| Formula | Symmetry | Method | Remark | Energy of mixing from Ga2Al3B3N8 and In2Al3B3N8 in the Pm structure [meV/atom] |
|---|---|---|---|---|
| Al₃B₃GaInN₈ | Pm | PET-OMAD-S (machine-learned potential) | doubtful: the cell and its end members may not have kept one structure | 13.56 |